Computed values

| Formula | Case | Functional | Remark | Lower limit of log10 of the uptake rate on Mo(110) over that on SiOCH (400 °C) | Upper limit of log10 of the uptake rate on Mo(110) over that on SiOCH (400 °C) |
|---|---|---|---|---|---|
| clean Mo(110) vs. SiOCH modelled as methylated a-SiO2 with 2.8 Si-CH3/nm² and 1.4 OH/nm² | initial uptake of MoCl5 after the inhibitor aniline (100 Pa; a full layer wherever it stays), precursor at 10 Pa | transition-state theory on optB88-vdW//r²SCAN+rVV10 (no better than guessing on published processes) | r2SCAN+rVV10 missed its lab check on sticking probabilities; first steps on ideal surfaces, not a film's selectivity; one patch of a glass that a learned potential made; the limits are for a further step that takes 1 s or no time; the slab may have a lower form; this approach missed its lab check on selectivity; uptake on SiOCH is rough | 1.5 | 2.9 |